Calculated properties

PBEsol on HSE06 geometries gives the N–C complex (N$_{\mathrm{O}}$–C$_{\mathrm{O}}$) in HfZrO$_{4}$ (Pc, no. 7) (polar orthorhombic phase, Hf and Zr in alternate (001) planes, charge 0, spin 1/2, on the O site with 2 Hf and 2 Zr at a mean 2.19 Å and the O site with 2 Hf and 2 Zr at a mean 2.19 Å, about C1 symmetry, nucleus: C with 1 N at 1.43 Å, 2 Zr at 2.19 to 2.20 Å and 2 Hf at 2.38 to 2.60 Å, part of the defect and with the most spin) a ¹³C Fermi contact term a of 33.3 MHz, an anisotropic ¹³C HFC A$_{aniso}$ (A∥ = A$_{iso}$ + 2A_aniso) of 43.6 MHz and an atomic spin population (Voronoi partitioning) of 0.476 electrons.

a mean-field microkinetic model on RPBE//rev-vdW-DF2 (worse than guessing on published processes) predicts that thermal ALD of Ni2Al3 on Al-terminated Ni2Al3(10-11) from Ni(iPr-dad)2, then Al(CH3CH(CH2)CH3)3 (doses: 10 Pa for 2 s then 100 Pa for 10 s, with 5 s purges, iPr-dad: 1,4-diisopropyl-1,4-diazabutadiene) (remark: this model missed its lab check; the precursor already loosens a ligand as it lands; the model has no sink for the precursor's carbon, so any that stays limits growth; no growth of Ni2Al3; that may be false, as this functional puts deposition too far uphill) has a net Al GPC at 100 °C of 0.00 atoms/nm², a net Ni GPC at 100 °C of 0.00 atoms/nm², a net Al GPC at 200 °C of 0.00 atoms/nm², a net Ni GPC at 200 °C of 0.00 atoms/nm², a net Al GPC at 300 °C of 0.00 atoms/nm² and a net Ni GPC at 300 °C of 0.00 atoms/nm².

PBEsol on r²SCAN+rVV10 geometries predicts that a freestanding (111)-oriented HfO$_{2}$ thin film 2 cation layers thick, cut from the ferroelectric orthorhombic Pca2_1 phase (polar axis along c, 4 O per surface replaced by 2 F each, per 45 Å² cell) (remark: not checked against measurements; it may have no barrier to the lower form; only metastable) has a difference in vacuum energy level, positively poled face minus negatively poled face of -0.36 eV.

ωB97X-D3(BJ) predicts that gaseous WCl5(OtBu) (name: (tert-butoxo)pentachlorotungsten) has a smallest tungsten–chlorine internuclear separation (central atom to ligand) of 2.291 Å, a maximum W–Cl distance (central atom to ligand) of 2.318 Å, a R_W–O of 1.780 Å, a minimum bond angle θ(Cl–W–Cl) of 87 °, a largest Cl–W–Cl bond angle of 177 ° and a smallest angle between W–Cl and W–O bonds at the same W atom of 89 °.

r2SCAN gives a Zn atom (neighbours O at 1.96, 1.99, 2.12 and 2.43 Å; H at 1.62 Å; nearest metal Ga at 2.78 Å; 1.62 Å from the defect) at an O vacancy with one H 2.1 Å away (charge -1; as H on metal; the missing O was bonded to 1 Ga and 2 Zn; the metals nearest to the vacant site are Zn at 1.4 Å, Ga at 1.6 Å, Zn at 2.8 Å, Zn at 3.4 Å and Zn at 3.6 Å) in non-crystalline InGaZnO$_{4}$ (remark: such values missed their lab check; a learned potential made the glass; metals trap two of the electrons, and in HSE06 such forms are almost never as stable as charge +1) a C_Q (e²qQ/h) of ⁶⁷Zn of 19.8 MHz and an EFG asymmetry parameter η of 0.72.

DD-PBE0 on HSE06 geometries predicts that the Mg–Cl complex (Mg$_{\mathrm{Al}}$–Cl$_{\mathrm{O}}$) in α-Al$_{2}$O$_{3}$ (charge +1, spin 1/2, about C1 symmetry, nucleus: O with 4 Al at 1.89 to 2.08 Å, 2.37 Å from the atom with the most spin) (remark: this charge is never the stable one) has a Fermi contact hyperfine coupling a$_{iso}$ of ¹⁷O of -37.9 MHz, a ¹⁷O anisotropic HFCC A$_{aniso}$ (A∥ = A$_{iso}$ + 2A_aniso) of -38.8 MHz, an eQV_zz/h at the ¹⁷O nucleus of -2.05 MHz and an atomic spin population (Voronoi partitioning) of 0.224 electrons.

HSE06 predicts that wurtzite ZnO with Co on 4.17% of the cation sites (stress-free, one quasi-random Zn46Co2O48 cell, single domain) (remark: not checked against measurements) has an e$_{33}$ of 1.15 C m⁻², an e$_{31}$ of -0.56 C m⁻², an e$_{15}$ of -0.43 C m⁻² and a piezoelectric stress constant e$_{31}$,f of a clamped thin film of -1.11 C m⁻².

optB88-vdW//rev-vdW-DF2 predicts that the reaction Cu(P(CH3)3)(acac)* → Cu(acac)* + P(CH3)3* on Al-terminated θ-CuAl2(001) precovered with 16.4 H per nm² (1.83 nm² cell, acac: acetylacetonate) (remark: the same calculation in rev-vdW-DF2 missed its lab check on clean surfaces' barriers; the saddle has no imaginary mode on a rigid slab; the surface itself rearranges; the layer rearranges into a higher form than its reference, and a lower one may exist; may include a further rebuilding of the surface) has an E$_{a}$,app (from the gas-phase reactant) of -1.32 eV.

r²SCAN+rVV10 + transition-state theory with a kT/h prefactor predicts that an O vacancy near the interface of monoclinic HfO$_{2}$(001) on amorphous SiO$_{2}$ (0.5 Å into the monoclinic HfO2 from interface 2, total charge 0, reaction: the O vacancy + H2 → 2 H on its cations) (remark: one path at one site in one model; not checked against measurements) has a base-10 logarithm of the reverse rate constant (s⁻¹) including zero-point energy at 125 °C of -19.8 and a base-10 logarithm of the reverse rate constant (s⁻¹) including zero-point energy at 400 °C of -6.2.

r2SCAN gives an H atom (neighbours Zn at 1.61 Å (which has 4 O), In at 2.05 Å (5 O); nearest O at 2.49 and 2.54 Å) at an O vacancy with one H 3.5 Å away (charge -1; as H on metal; the missing O was bonded to 3 In and 1 Zn; the metals nearest to the vacant site are In at 1.9 Å, In at 2.2 Å, In at 2.2 Å, In at 2.4 Å and Zn at 2.9 Å) in a-InGaZnO (In:Ga:Zn = 4:2:3) (remark: such values missed their lab check, which had only other elements; a learned potential made the glass; it may ionize in a larger cell; metals trap two of the electrons, and in HSE06 such forms are almost never as stable as charge +1) a ²H QCC (C_Q) of 0.064 MHz and an EFG asymmetry parameter η of 0.11.

optB88-vdW on rev-vdW-DF2 geometries predicts that an ordered monolayer of the amine C12H27N (R-NH2 → RNH2*, R = dodecyl) on clean β-Ga$_{2}$O$_{3}$ (010) surface (remark: not checked against measurements; the uncoated surface has a lower, rebuilt form; a small difference, which magnifies errors; at one density or more, includes a rearrangement of the surface) has a grafting energy per additional molecule between grafting densities of 1.46 and 2.91 nm⁻² (negative = favourable) of -2.7 eV and a grafting energy per additional molecule between grafting densities of 2.91 and 4.37 nm⁻² (negative = favourable) of -2.7 eV.

transition-state theory on rev-vdW-DF2//r²SCAN+rVV10 gives the reaction O-WF5* + MeNH2 → O-WF4(NHMe)* + HF (co-reactant's ligand exchange; following O-H* + WF6 → O-WF5* + HF; the grafted W is bonded to one O of the surface) on (101) face of α-cristobalite (SiO$_{2}$) bearing 4.9 single silanols (≡Si–OH) per square nanometre (1.63 nm² supercell) (remark: r2SCAN+rVV10 missed its lab check on barriers; a higher saddle may lie on the way) a log10 of the pseudo-first-order rate constant (s⁻¹) for reaction of a free site with the gas at 1 Torr and 100 °C of -0.2, a log10 of the pseudo-first-order rate constant (s⁻¹) for reaction of a free site with the gas at 1 Torr and 200 °C of 0.0, a log10 of the pseudo-first-order rate constant (s⁻¹) for reaction of a free site with the gas at 1 Torr and 300 °C of 0.2, a log10 of the pseudo-first-order rate constant (s⁻¹) for reaction of a free site with the gas at 1 Torr and 400 °C of 0.4, a log10 surface reaction rate constant (s⁻¹, from the adsorbed state, 100 °C) of 2.0 and a log10 surface reaction rate constant (s⁻¹, from the adsorbed state, 200 °C) of 4.6.

r²SCAN+rVV10 gives the etch reaction LaCl3(s) + 2 C2H6(g) → LaCl(C2H5)2(g) + 2 HCl(g) of LaCl$_{3}$ bulk phase (P63/m) an energy change of the overall reaction per etched atom of 8.84 eV.

harmonic transition-state theory on RPBE//rev-vdW-DF2 predicts that the step Al(CH$_{3}$)$_{2}$Cl* → Al(CH$_{3}$)$_{2}$* + Cl* on Cl-precovered NiAl(110) (Al/Ni termination, 7.5 Cl nm⁻²) (surface cell area 0.94 nm²) (remark: the layer rearranges into a higher form than its reference, and a lower one may exist; an adsorbed state may be short-lived; no saddle was found on the path; may be too fast, as any rise to the separated fragments isn't counted; the reactant is unbound in this method, so this means little) has a log10 k$_{f}$(200 °C) in s⁻¹ of 2.2, a log10 k$_{f}$(300 °C) in s⁻¹ of 4.2 and a log10 k$_{f}$(400 °C) in s⁻¹ of 5.6.

r2SCAN predicts that the Y–B complex (Y$_{\mathrm{Al}}$–B$_{\mathrm{Al}}$) in AlN (charge +1, Cs symmetry, atom: the defect's B, with 3 N as neighbours) has an Einstein frequency along the stiffest axis (all other atoms fixed) of 921 1/cm, a second-highest vibrational wavenumber from the single-atom partial Hessian (all other atoms frozen) of 816 1/cm and an Einstein-oscillator wavenumber ν̃_E for one atom vibrating along its axis of smallest force constant in an otherwise rigid lattice of 653 1/cm.

r2SCAN predicts that Ga at the coincidence interface of Ru(0001) with O-terminated α-quartz SiO2(0001) (substituting on the most compressed Ru site, one solute atom per 0.82 nm², matched at 13:4 surface cells, rotated by 13.9°, SiO2 strained by -0.9% and -0.9%) (remark: not checked against measurements; an idealized interface, with no sites tried inside the SiO2) has an E$_{seg}$ vs. substitutional solute in bulk Ru (E$_{seg}$ < 0: segregation favored) of -0.82 eV.